Zr2TiPt9 (P-3m1, #164) was studied in OFR2 (remark: doubtful: it includes the strain energy of another functional's geometry), where its energy of mixing ΔE_mix (reference states: TiPt3 and ZrPt3, both in space group Pm-3m) equals 8.039 meV atom⁻¹.